Formula & Space group & Case & Theory & Remark & Result \\
\hline
2H-MoS2 & P63/mmc & Re on Mo's site next to a vacancy of S, 2H polytype, at the measured lattice, charge +1 & r2SCAN & - & average partial charge from Bader analysis of 3 sulfur atoms 2.5 Å away from the defect center -0.57 e; average partial charge from Bader analysis of 2 molybdenum atoms 2.5 Å away from the defect center 1.15 e; q$_{Bader}$(S) at 3.3 Å from the defect centre (mean of 2 atoms, lower-valued of 2 distinct sets there) -0.62 e; S Bader charge averaged over 2 atoms of the type with the higher signed value among 2 types 3.3 Å from the defect center -0.54 e; average partial charge from Bader analysis of 2 molybdenum atoms 3.4 Å away from the defect center 1.26 e; average partial charge from Bader analysis of 3 sulfur atoms 4.0 Å away from the defect center -0.61 e \\
beta-Ga$_{2}$O$_{3}$ & No. 12 & Li-on-Ga substitution complexed with a S-on-O substitution, charge -2, on the O site with 3 Ga at 1.84 to 1.94 Å and the Ga site with 4 O at 1.84 to 1.87 Å, atom: S with 2 Ga at 2.24 Å, 1 Li at 2.27 Å and 2 O at 2.86 to 2.87 Å, part of the defect & r2SCAN & - & ground-state Bader charge of S -1.03 e \\
bare TiN(100) surface & - & S atom (in OS; bonded to O, and to Ti of the surface) of reacted SOCl2 (split into OS (on Ti) and 2 × Cl (on Ti)), surface coverage 0.86 nm⁻² & r2SCAN on r2SCAN+rVV10 geometries & other products may be lower & Bader charge on S in the ground state 0.19 e; net Bader charge of the core-ionized sulfur atom, core-hole charge included 0.18 e; increase in the adsorbate's Bader electron population with the core hole (an overestimate of the charge transfer) 0.80 \\
4H-SiC & - & S-on-C substitution complexed with interstitial N, 4H polytype, charge -1, on the C site with 4 Si at 1.88 to 1.90 Å, atom: S with 4 Si at 2.08 to 2.28 Å and 1 N at 2.36 Å, part of the defect & r2SCAN & - & ground-state Bader charge of S -1.57 e \\
bare Pt(111) & - & S atom (bonded to H and C, and to Pt of the surface) of intact adsorbed EtSH, coverage 0.94 per nm² & r2SCAN on r2SCAN+rVV10 geometries & - & Bader charge on S in the ground state 0.19 e; net Bader charge of the core-ionized sulfur atom, core-hole charge included -0.05 e; increase in the adsorbate's Bader electron population with the core hole (an overestimate of the charge transfer) 0.69 \\
hydroxylated ($\bar{1}$11) face of monoclinic-phase ZrO$_{2}$ bearing 4.5 bridging OH groups per square nanometer & - & S atom (bonded to 3 O and C) of intact adsorbed MeSO3H, surface coverage 0.75 nm⁻² & r2SCAN on r2SCAN+rVV10 geometries & at best metastable, as a reacted form is lower; a bond of the surface opens & Bader charge on S in the ground state 3.15 e; net Bader charge of the core-ionized sulfur atom, core-hole charge included 2.30 e; increase in the adsorbate's Bader electron population with the core hole (an overestimate of the charge transfer) 0.13 \\
Co & Fm-3m & interstitial S, ferromagnetic, most stable site, S next to 6 Co & RPBE & - & q$_{Bader}$(S) -0.71 e; QTAIM atomic basin volume of S 11.9 Å³; μ(S) 0.02 μB; change in total magnetic moment relative to the perfect crystal -4.6 μB \\